formula & symmetry & case & functional & result & measured \\
\hline
UAl3 & Pm-3m & - & SevenNet-0 (machine-learned potential) & isotropic shear modulus μ (Hill approximation) 36.95 GPa; VRH-averaged elastic modulus E 98.47 GPa; Voigt-Reuss-Hill Poisson ratio ν$_{VRH}$ 0.333; polycrystalline longitudinal elastic wave velocity v$_l$ 4.638 km s⁻¹; transverse elastic wave velocity in the polycrystal 2.323 km s⁻¹; Debye temperature from elastic constants 289.0 K & Debye temperature 378 K (calorimetric, compacted powder, from low-temperature T^3 term, adiabatic calorimetry) \\
CrSCl & Pmmn & -0.5% biaxial strain in the (001) plane & PBEsol+DMFT & calculated E$_{gap}$ 1.25 eV & - \\